First-principles data

gamma-MoNi<sub>3</sub>, r2SCAN structure, axes a < c < b
functional: r²SCAN + SOC
ballistic conductance per unit area across the (111) plane: 0.680 ×10¹⁵ S/m²

hydroxylated bixbyite Y2O3(111), with 3.1 bridging OH per nm², surface O atom (bonded to 3 Y, and to Si of the adsorbate; level with the adsorbate-free surface's top heavy atom) beside the adsorbed product of the step O-H* + SiMe3(NMe2) → O-SiMe3* + HNMe2, coverage 0.52 per nm²
functional: r²SCAN ΔSCF on r²SCAN+rVV10 geometries
remark: its lab check passed, but had no case like this; the product may have lower forms
O 1s XPS peak position on a binding-energy scale zeroed at the adsorbate-free surface's vacuum level and calibrated with one measured line: 534.46 eV
XPS chemical shift of O 1s from the substrate component: 1.56 eV
initial-state component of the O 1s binding energy shift with respect to the substrate line: 0.82 eV
core-hole screening contribution to the O 1s BE shift relative to the substrate signal: 0.74 eV

amorphous hydrogenated silicon carbonitride (a-SiCN:H) containing 21 at.% hydrogen (Si<sub>46</sub>N<sub>32</sub>C<sub>26</sub>H<sub>28</sub> model), reaction Si-N + HF → Si-F + H-N of one molecule with one Si-N bond, at one 1.79 Å bond picked as typical, with the attacked Si bonded to 3 N and 1 C, and the leaving N to 3 Si at angles of 116° and 120° to the bond
functional: transition-state theory on r²SCAN+rVV10
remark: not checked against measurements; the glass is a bond-switching model; this glass's gap and easiest reactions may be those of defects; may be several orders of magnitude too high; the attacked bond doesn't fully break; a higher saddle may lie on the way; no tunnelling or back reaction
log10 of the rate constant in s⁻¹ from the pre-reaction complex at 25 °C: -13.4
log10 of the number of reactions per bond per second at 25 °C when equilibrated with the gas at 1 bar: -13.4

wurtzite gallium nitride (P6<sub>3</sub>mc, hexagonal), Cr interstitial defect (Cr<sub>i</sub>)
functional: r²SCAN with HSE06 band edges
remark: a lower state may be missing; less sure for a partly filled d or f shell; an unsure finite-size correction; the host's gap may be too narrow
ε(3+/2+) − E<sub>v</sub>: 1.63 eV
E<sub>c</sub> − ε(3+/2+): 1.58 eV

non-crystalline Ga-Zn oxide of metal composition Ga:Zn = 1:1, Ga atom (bonded to 4 O; 2.49 Å from the defect) at interstitial H (charge -1; as a hydroxyl; nearest metals Ga at 2.5 Å, Ga at 2.5 Å, Zn at 2.5 Å, Zn at 2.6 Å and Zn at 2.8 Å)
functional: LAK on r²SCAN geometries
remark: such values missed their lab check; a learned potential made the glass; metals trap two of the electrons, and in HSE06 such forms are almost never as stable as charge +1
quadrupole interaction constant C_Q of the ⁷¹Ga nucleus: 18.5 MHz

SrBi<sub>3</sub> (Pm-3m, cubic), r2SCAN structure
functional: r²SCAN
remark: without dispersion, so weakly bound layers or chains may lie too far apart
ballistic conductance per unit area across the (001) plane: 0.573 ×10¹⁵ S/m²
ballistic conductance per unit area across the (110) plane: 0.566 ×10¹⁵ S/m²
ballistic conductance per unit area across the (111) plane: 0.581 ×10¹⁵ S/m²

SiH2(NMe2)2 adsorbed on Si(100)-(2×1), with one Cl on each dimer atom, coverage 0.85 per nm², intact
functional: r²SCAN+rVV10
Bader charge on the adsorbate (net, positive for electron loss): 0.01 e
adsorption-induced change in vacuum level, ΔE<sub>vac</sub>: 0.21 eV

non-crystalline In-Zn oxide of metal composition In:Zn = 5:1, O atom (bonded to 3 In and 1 Zn; 3.89 Å from the defect) at an O vacancy holding one H (charge +1; as H on metal; the missing O was bonded to 4 In; nearest metals In at 2.2 Å, In at 2.3 Å, In at 2.5 Å, In at 2.7 Å and Zn at 2.9 Å)
functional: r²SCAN
remark: not checked against measurements; a learned potential made the glass; without the cell's charged background, about 0.2 eV higher per unit of positive charge; with the core hole its sign may differ
initial-state O 1s core-level binding energy shift relative to the O average in the defect-free film: -0.53 eV
O 1s binding energy shift in the initial-state approximation, relative to the same atom without the defect: -0.03 eV